With HSE06 hybrid DFT, we obtain for a Li–Ag defect pair (Li_Zn–Ag_Zn) in wurtzite OZn (charge -1, spin 1/2, about Cs symmetry, nucleus: Li with 4 O at 1.92 to 2.09 Å, part of the defect, 2.87 Å from the atom with the most spin) a principal ⁷Li hyperfine value (smallest in size) of 0.85 MHz, a principal ⁷Li hyperfine value (middle in size) of -1.71 MHz and a principal ⁷Li hyperfine value (largest in size) of -2.90 MHz. Calculations on a Li–Ti defect pair (Li_i–Ti_Hf) in monoclinic HfO2 (charge 0, spin 1/2, about C1 symmetry, nucleus: Li with 5 O at 1.86 to 2.10 Å, 1 Ti at 2.31 Å and 1 Hf at 2.66 Å, part of the defect, 2.31 Å from the atom with the most spin) with HSE06 hybrid DFT yield a principal ⁷Li hyperfine value (smallest in size) of 8.48 MHz, a principal ⁷Li hyperfine value (middle in size) of 8.55 MHz and a principal ⁷Li hyperfine value (largest in size) of 19.1 MHz. Calculations on a Li substitutional on Al in wurtzite AlN (charge +1, spin 3/2, about C3v symmetry, nucleus: Li with 4 N at 2.01 to 2.10 Å, part of the defect, 2.09 Å from the atom with the most spin) with HSE06 hybrid DFT yield a principal ⁷Li hyperfine value (smallest in size) of -0.91 MHz, a principal ⁷Li hyperfine value (middle in size) of -0.91 MHz and a principal ⁷Li hyperfine value (largest in size) of -4.14 MHz. Calculations on a Li–Li defect pair (Li_Mg–Li_Mg) in B1 MgO (charge 0, spin 1, about D2h symmetry, nucleus: Li with 4 O at 1.99 to 2.12 Å, part of the defect, 2.38 Å from the atom with the most spin, mean of 2 alike) with HSE06 hybrid DFT (remark: HSE06, which gave the structure, may spread the hole too far) yield a principal ⁷Li hyperfine value (smallest in size) of -1.25 MHz, a principal ⁷Li hyperfine value (middle in size) of -2.43 MHz and a principal ⁷Li hyperfine value (largest in size) of -4.18 MHz. Calculations on a Li–Fe defect pair (Li_Ga–Fe_Ga) in hexagonal GaN (charge +1, spin 3, about Cs symmetry, nucleus: Li with 4 N at 1.97 to 2.20 Å, part of the defect, 3.09 Å from the atom with the most spin) with HSE06 hybrid DFT (remark: may be spin-contaminated) yield a principal ⁷Li hyperfine value (smallest in size) of 0.25 MHz, a principal ⁷Li hyperfine value (middle in size) of 1.28 MHz and a principal ⁷Li hyperfine value (largest in size) of 1.69 MHz. With HSE06 hybrid DFT, we obtain for F on O's site next to Li on Ga's site in β-Ga2O3 [C2/m] (charge +2, spin 3/2, on the Ga site with 4 O at a mean 1.84 Å and the O site with 4 Ga at a mean 2.01 Å, about Cs symmetry, nucleus: Li with 1 F at 1.79 Å and 3 O at 1.88 to 1.89 Å, part of the defect, 1.88 Å from the atom with the most spin) (remark: the ground state is unsure) a principal ⁷Li hyperfine value (smallest in size) of -2.91 MHz, a principal ⁷Li hyperfine value (middle in size) of -3.19 MHz and a principal ⁷Li hyperfine value (largest in size) of -5.50 MHz.